DFT results

orthorhombic Al3AsGa2P4 (#44), at p = 8 GPa by PBEsol -> volume 19 Å³ per atom
tetragonal GeO8Zr3 (#121), (110) biaxial strain, ε = -2% by PBEsol -> lowest optical phonon at the zone centre (negative if imaginary) 125.1 cm⁻¹, mean electronic relative permittivity 5.261, long-wavelength refractive index (mean over directions) 2.294
trigonal GaIn2SeTe2 (#164) by optPBE-vdW -> volume 28 Å³ per atom
orthorhombic BeLi2S2 (#72) by r²SCAN -> density 1.959 g/cm³, mean distance to the nearest neighbour 2.261 Å, lattice constant a 5.672 Å, lattice constant b 9.941 Å, lattice constant c 5.233 Å, mean distance from Li to its 10 nearest neighbours 2.803 Å
trigonal Hf2N2S (#164), +2.25% strain applied along the [0001] axis by r²SCAN -> energy relative to the unstrained cell 5.226 meV/atom, uniaxial stress, positive in tension 5.397 GPa
CoMoCu (P4/nmm) by EAM (force field) -> volume 13 Å³ per atom
monoclinic Mg3S2SeTe3Zn3 (#8) by r²SCAN -> lowest optical phonon at the zone centre (negative if imaginary) 40.42 cm⁻¹, mean electronic relative permittivity 5.601, long-wavelength refractive index (mean over directions) 2.367
rhombohedral PdS2V (#166) by PET-OMat-S (machine-learned potential) -> shear modulus (Hill average) 49.78 GPa, Young's modulus (Hill average) 129.6 GPa, elastic constant C11 153.9 GPa, elastic constant C12 48.50 GPa, elastic constant C13 65.79 GPa, elastic constant C33 408.9 GPa